{"compound": "Np2S5", "space_group": "P42/nmc", "method": "DFT (PBEsol)", "density of states within about 0.4 eV of the Fermi level [states/eV per atom]": 1.545, "spin polarisation near the Fermi level [%]": 91.77}
{"compound": "ZnMn2GeO6", "space_group": "R3", "method": "DFT (PBEsol)", "energy of formation [eV per atom]": -1.68}